Computed values

Crystal & System & Theory & Result \\
\hline
Cr single atom + 2 V_Se (adjacent, both top layer) in free-standing 1H-WSe2 monolayer & where it lands from above & r2SCAN+rVV10 & net Bader charge of Cr 0.66 e; Hirshfeld magnetic moment of Cr 3.96 μB; net magnetic moment (spin) 4 μB; d_min(Cr–W) 2.63 Å \\
one Cr atom on free-standing monolayer 1H-WS2 with two neighbouring empty S columns & where it lands & r2SCAN+rVV10 & net Bader charge of Cr 0.75 e; Hirshfeld magnetic moment of Cr 4.08 μB; net magnetic moment (spin) 4 μB; d_min(Cr–S) 2.58 Å; d_min(Cr–W) 2.65 Å \\
one Cr atom on free-standing monolayer InSe with one Se vacancy in the upper face & where it lands from below & r2SCAN+rVV10 & net Bader charge of Cr 0.83 e; Hirshfeld magnetic moment of Cr 3.98 μB; net magnetic moment (spin) 4 μB; d_min(Cr–Se) 2.44 Å; d_min(Cr–In) 2.64 Å \\